DFT results

r²SCAN run on WC (P-6m2), cleavage fracture on (0001) planes, WC structure, interlayer spacing of 1.42 Å at the cleavage plane before separation, one face C-terminated and the other W-terminated finished: surface broken bond density Db = 40.9 per nm², elastic stiffness C′_33 (x′_3 along the plane normal) = 999 GPa
LAK on r²SCAN geometries run on reduced-density amorphous InGaZnO4 (ρ = 5.53 g cm⁻³), Ga atom (bonded to 4 O; 4.00 Å from the defect) at an O vacancy holding one H (charge +1; as H on metal; the missing O was bonded to 1 Ga and 2 Zn; nearest metals Ga at 1.7 Å, Zn at 2.0 Å, Ga at 3.0 Å, Zn at 3.1 Å and Ga at 3.7 Å) (remark: such values missed their lab check; a learned potential made the glass) finished: NQCC C_Q for Ga-71 = 31.7 MHz
ωB97M-V//ωB97X-D3(BJ) run on gas-phase dissociative ionization e⁻ + c-C4H7F → C4H6F (SMILES F[C]1CCC1) + H⁺ + 2 e⁻, parent molecule: fluorocyclobutane finished: thermochemical reaction threshold ΔE(0 K) = 17.67 eV
r²SCAN run on oxygen vacancy (V_O) in amorphous indium gallium zinc oxide with In:Ga:Zn = 1:1:4, simulation cell of 156 atoms, sample ID 5, Fermi level at the conduction band bottom, energies vs. ½O2 (remark: a learned potential made the glass; not checked against measurements) finished: formation energy of the energetically most favourable site, charge 0 = 2.75 eV